* F₁₂PuRb₂Zn₃ [R3̄m]: DFT (r2SCAN) nearest neighbours (Zn–F) 1.99 Å, nearest neighbours (Pu–F) 2.27 Å, nearest neighbours (Rb–F) 2.73 Å
* CFePdY₂ [P4/mmm]: DFT (r2SCAN) nearest neighbours (Fe–C) 1.85 Å, nearest neighbours (Y–C) 2.48 Å, nearest neighbours (Y–Pd) 3.09 Å
* IrSe2F [R3m]: r²SCAN+rVV10 nearest neighbours (Se–F) 1.80 Å, nearest neighbours (Ir–Se) 2.40 Å
* Ba2Au3ZnGe4 [P-4m2]: DFT (r2SCAN) nearest neighbours (Au–Ge) 2.65 Å, nearest neighbours (Zn–Ge) 2.67 Å, nearest neighbours (Ba–Ge) 3.48 Å
* ClIn [Cmcm]: r²SCAN+rVV10 nearest neighbours (In–Cl) 2.81 Å
* Na2MgTeS4 [Imma]: DFT (r2SCAN) nearest neighbours (Mg–S) 2.65 Å, nearest neighbours (Te–S) 2.66 Å, nearest neighbours (Na–S) 2.83 Å
* C₁₀H₆N₂O₂ [P1̄]: r²SCAN+rVV10 nearest neighbours (C–H) 1.08 Å, nearest neighbours (C–N) 1.16 Å, nearest neighbours (C–O) 1.22 Å, nearest neighbours (C–C) 1.36 Å
* AuBaCa₂ [Cmcm]: DFT (r2SCAN) nearest neighbours (Ca–Au) 3.10 Å, nearest neighbours (Ba–Au) 3.38 Å
* SmPt4In [F-43m]: DFT (r2SCAN) nearest neighbours (Pt–Pt) 2.68 Å, nearest neighbours (Pt–In) 3.16 Å, nearest neighbours (Sm–Pt) 3.16 Å
* CsS₃TlV [P1̄]: r²SCAN+rVV10 nearest neighbours (V–S) 2.15 Å, nearest neighbours (Tl–S) 2.95 Å, nearest neighbours (Cs–S) 3.50 Å
* Ir₂MgRh [Imm2]: DFT (r2SCAN) nearest neighbours (Mg–Ir) 2.67 Å, nearest neighbours (Mg–Rh) 2.67 Å
* Mn2WO5 [C2/c]: r²SCAN+U nearest neighbours (W–O) 1.89 Å, nearest neighbours (Mn–O) 2.03 Å